Computed values

We ran LDA on Ga₀.₇₅Sc₀.₂₅N, layered hexagonal, buckling suppressed by constraint, Lu dopant on 8.33% of cation sites (relaxed lattice parameters and positions (zero stress), one Ga₃₂Sc₁₂Lu₄N₄₈ SQS, no configurational averaging) (remark: not checked against measurements) and found that its a-axis length is 3.437 Å and its lattice constant c is 4.527 Å.
We ran LDA on wurtzite GaN containing 16.7 at.% lanthanum relative to total cations ((0001) growth plane, -2% biaxial strain, disorder represented by a single quasi-random Ga₄₀La₈N₄₈ supercell) (remark: not checked against measurements) and found that its a-axis length is 3.219 Å and its lattice constant c is 5.363 Å.
When polar orthorhombic (Pca21) Hf0.5Zr0.5O2 with Ti on 18.8% of the cation sites (stress-free, one quasi-random Hf13Zr13Ti6O64 cell) is calculated with LDA (remark: not checked against measurements), the a-axis length is 5.160 Å, the lattice constant b is 4.933 Å and the lattice constant c is 4.966 Å.
We ran r²SCAN+rVV10 on CaTiO₃ (perovskite, 8 f.u.) with 1 Sc-for-Ti and 1 Ta-for-Ti substitutions (stress-free P1 cell, most stable ordering found, pseudocubic frame with a ≤ b ≤ c) (remark: not checked against measurements) and found that its unit-cell dimension a is 3.831 Å, its lattice parameter b is 3.844 Å, its lattice parameter c is 3.851 Å, its formula unit volume V_fu is 56.69 Å3, its avg. ∠M–X–M (X = anion linking MX₆ octahedra) is 152.5 degrees and its maximum deviation of the cell angles from 90° is 1.2 degrees.
When wurtzite AlN with B on 8.33% of the cation sites ((0001) film at +1% biaxial strain, one quasi-random Al44B4N48 cell) is calculated with PBEsol (remark: not checked against measurements), the a-axis length is 3.100 Å and the lattice constant c is 4.884 Å.
When Ca-doped rocksalt Al₀.₆₇Sc₀.₃₃N with 18.8% cation substitution and charge-compensating vacancies on 6.25% of the nitrogen sites (relaxed lattice parameters and positions (zero stress), one Al₂₃Sc₁₆Ca₉N₄₅ SQS, no configurational averaging) is calculated with r²SCAN+rVV10 (remark: not checked against measurements), the a-axis length is 4.457 Å.
When zb-AlN:Ca,V with Ca on 4.17% and V on 2.08% of cation sites (relaxed lattice parameters and positions (zero stress), one Al₄₅Ca₂VN₄₈ SQS, no configurational averaging) is calculated with LDA (remark: not checked against measurements), the a-axis length is 4.378 Å.
When La–Al co-doped polar o-phase ZrO₂ (Pca2_1) with La on 3.12% and Al on 3.12% of cation sites, compensated by vacancies on 1.56% of O sites (relaxed lattice parameters and positions (zero stress), one Zr₃₀LaAlO₆₃ SQS, no configurational averaging) is calculated with r²SCAN (remark: not checked against measurements), the a-axis length is 5.284 Å, the lattice constant b is 5.061 Å and the lattice constant c is 5.117 Å.
When rutile TiO₂ with 1 Lu_Ti and 1 H_i per 8-f.u. cell (lowest-energy config. found, stress = 0, SG P1, ideal rutile axes, a ≤ b) is calculated with r²SCAN+rVV10 (remark: not checked against measurements), the unit-cell dimension a is 4.601 Å, the lattice parameter b is 4.720 Å, the lattice parameter c is 3.013 Å, the formula unit volume V_fu is 32.68 Å3 and the maximum deviation of the cell angles from 90° is 2.3 degrees.
When silicon-doped Hf₀.₅Zr₀.₅O₂ in the polar Pca2_1 phase, Si on 6.25% of cation sites ((001) growth plane, -3% biaxial strain, disorder represented by a single quasi-random Hf₁₅Zr₁₅Si₂O₆₄ supercell) is calculated with r²SCAN+rVV10 (remark: not checked against measurements), the a-axis length is 5.135 Å, the lattice constant b is 4.872 Å and the lattice constant c is 5.146 Å.
When zinc blende GaN with Be on 4.17% of the cation sites and O on 4.17% of the anion sites (stress-free, one quasi-random Ga46Be2N46O2 cell) is calculated with LDA (remark: not checked against measurements), the a-axis length is 4.437 Å.
We ran r²SCAN on Y/F co-substituted polar orthorhombic ZrO₂, Y at 12.5% of the cation sublattice and F at 6.25% of the anion sublattice (relaxed lattice parameters and positions (zero stress), one Zr₂₈Y₄O₆₀F₄ SQS, no configurational averaging) (remark: not checked against measurements) and found that its a-axis length is 5.311 Å, its lattice constant b is 5.112 Å and its lattice constant c is 5.151 Å.
When layered hexagonal (held flat) AlN with B on 16.7% of the cation sites (clamped to the wurtzite phase's (0001) plane at -3% biaxial strain, one quasi-random Al40B8N48 cell) is calculated with PBEsol (remark: not checked against measurements), the a-axis length is 2.934 Å and the lattice constant c is 5.272 Å.
We ran PBEsol on an anatase cell of 16 TiO₂ units in which calcium replaces 1 of the titanium atoms and fluorine replaces 2 of the oxygen atoms (lowest-energy configuration found, relaxed to zero stress, space group P4̄m2, parent anatase axes with a ≤ b) (remark: not checked against measurements) and found that its unit-cell dimension a is 3.778 Å, its lattice parameter b is 3.778 Å, its lattice parameter c is 9.884 Å and its formula unit volume V_fu is 35.26 Å3.
When wurtzite-structure ZnO containing 25 at.% lithium and 25 at.% aluminum relative to total cations (relaxed lattice parameters and positions (zero stress), one Zn₂₄Li₁₂Al₁₂O₄₈ SQS, no configurational averaging) is calculated with HSE06 (remark: not checked against measurements), the a-axis length is 3.179 Å and the lattice constant c is 5.055 Å.
When HfO₂ with tantalum on 12.5% of its cation sites and charge-compensating vacancies on 3.12% of its cation sites, in the polar orthorhombic Pca2_1 phase (relaxed lattice parameters and positions (zero stress), one Hf₂₇Ta₄O₆₄ SQS, no configurational averaging) is calculated with PBEsol (remark: not checked against measurements), the a-axis length is 5.213 Å, the lattice constant b is 4.994 Å and the lattice constant c is 5.033 Å.
When layered hexagonal AlN co-doped with 16.7 cat% Mg and 8.33 cat% Ta, held flat (epitaxially strained to the (0001) plane of the wurtzite phase at +1% biaxial strain, single Al₃₆Mg₈Ta₄N₄₈ SQS) is calculated with r²SCAN+rVV10 (remark: not checked against measurements), the a-axis length is 3.212 Å and the lattice constant c is 4.380 Å.
We ran LDA on perovskite BaZrO3 ((111) film at 0% biaxial strain, space group C2/c, pseudocubic axes a ≤ b ≤ c) (remark: not checked against measurements; its symmetry isn't settled) and found that its unit-cell dimension a is 4.140 Å, its lattice parameter b is 4.140 Å, its lattice parameter c is 4.159 Å, its formula unit volume V_fu is 71.29 Å3, its avg. ∠M–X–M (X = anion linking MX₆ octahedra) is 171.1 degrees and its maximum deviation of the cell angles from 90° is 0.2 degrees.
We ran LDA on zinc-substituted zincblende AlN with a cation-site dopant fraction of 12.5% balanced by vacancies at 4.17% of the nitrogen positions (relaxed lattice parameters and positions (zero stress), one Al₄₂Zn₆N₄₆ SQS, no configurational averaging) (remark: not checked against measurements) and found that its a-axis length is 4.380 Å.
When nonpolar layered hexagonal GaN in which the layers are held flat, beryllium substitutes for 18.8% of the cations and 6.25% of the nitrogen sites are left empty to compensate (relaxed lattice parameters and positions (zero stress), one Ga₃₉Be₉N₄₅ SQS, no configurational averaging) is calculated with PBEsol (remark: not checked against measurements), the a-axis length is 3.280 Å and the lattice constant c is 4.547 Å.
When wurtzite Al₀.₆₇Sc₀.₃₃N with Zn on 18.8% of the cation sites and compensating vacancies on 6.25% of the N sites (relaxed lattice parameters and positions (zero stress), one Al₂₃Sc₁₆Zn₉N₄₅ SQS, no configurational averaging) is calculated with r²SCAN (remark: not checked against measurements), the a-axis length is 3.338 Å and the lattice constant c is 4.988 Å.
We ran LDA on anatase-phase TiO₂ in which 4 Sc and 4 Sb replace Ti atoms in a cell of 8 formula units (lowest-energy configuration found, relaxed to zero stress, space group I4̄m2, parent anatase axes with a ≤ b) (remark: not checked against measurements) and found that its unit-cell dimension a is 3.891 Å, its lattice parameter b is 3.891 Å, its lattice parameter c is 10.334 Å and its formula unit volume V_fu is 39.12 Å3.
When hafnium-doped wurtzite AlN (6.25% of the cation sites) with 2.08% compensating cation vacancies ((0001) growth plane, +1% biaxial strain, disorder represented by a single quasi-random Al₄₄Hf₃N₄₈ supercell) is calculated with LDA (remark: not checked against measurements), the a-axis length is 3.154 Å and the lattice constant c is 4.923 Å.
When anatase TiO2 with 1 Mg for Ti and 2 Sb for Ti in 8 formula units (lowest arrangement found, stress-free, space group P2, the ideal anatase cell's axes a ≤ b) is calculated with r²SCAN+rVV10 (remark: not checked against measurements), the unit-cell dimension a is 3.820 Å, the lattice parameter b is 3.820 Å, the lattice parameter c is 9.747 Å and the formula unit volume V_fu is 35.56 Å3.
We ran r²SCAN on polar orthorhombic (Pca21) ZrO2 with Sr on 3.12% of the cation sites and compensating vacancies on 1.56% of the O sites ((111) film at +1% biaxial strain, one quasi-random Zr31SrO63 cell) (remark: not checked against measurements) and found that its a-axis length is 5.320 Å, its lattice constant b is 5.097 Å and its lattice constant c is 5.136 Å.
In the lab, Ni3Si (Pm-3m) shows a = 3.5 Å (L1_2). When Ni3Si in Pm-3m is calculated with RPBE, the unit cell dimension a is 3.534 Å.
When wurtzite Al₀.₆₇Sc₀.₃₃N containing 16.7 at.% yttrium relative to total cations ((0001) growth plane, +1% biaxial strain, disorder represented by a single quasi-random Al₂₄Sc₁₆Y₈N₄₈ supercell) is calculated with PBEsol (remark: not checked against measurements), the a-axis length is 3.447 Å and the lattice constant c is 4.865 Å.
We ran PBEsol on layered hexagonal AlN co-doped with 25 cat% Ca and 25 cat% Ti, held flat (relaxed lattice parameters and positions (zero stress), one Al₂₄Ca₁₂Ti₁₂N₄₈ SQS, no configurational averaging) (remark: not checked against measurements) and found that its a-axis length is 3.509 Å and its lattice constant c is 4.362 Å.
We ran LDA on wurtzite AlN with In on 50% of the cation sites (stress-free, one quasi-random Al24In24N48 cell) (remark: not checked against measurements) and found that its a-axis length is 3.290 Å and its lattice constant c is 5.308 Å.
When ZrO₂ in the polar orthorhombic Pca2_1 structure doped with Sn at 6.25% of cation sites and containing uncompensated O vacancies at 1.56% of O sites (relaxed lattice parameters and positions (zero stress), one Zr₃₀Sn₂O₆₃ SQS, no configurational averaging) is calculated with LDA (remark: not checked against measurements), the a-axis length is 5.224 Å, the lattice constant b is 5.008 Å and the lattice constant c is 5.042 Å.
When sphalerite-structure AlN:In (25 at.% of cations) (relaxed lattice parameters and positions (zero stress), one Al₃₆In₁₂N₄₈ SQS, no configurational averaging) is calculated with LDA (remark: not checked against measurements), the a-axis length is 4.486 Å.
When AlN, layered hexagonal, buckling suppressed by constraint, B dopant on 4.17% of cation sites (epitaxially strained to the (0001) plane of the wurtzite phase at -1% biaxial strain, single Al₄₆B₂N₄₈ SQS) is calculated with PBEsol (remark: not checked against measurements), the a-axis length is 3.060 Å and the lattice constant c is 4.552 Å.